Calculated properties

According to HSE06, rhombohedral RbInBiH (No. 160) has a calculated minimum direct band gap of 0.47 eV and a calculated electronic band gap E_g with SOC included of 0.00 eV. At the HSE06 level, triclinic MnH10As4O16 (No. 2) shows a calculated minimum direct band gap of 3.87 eV.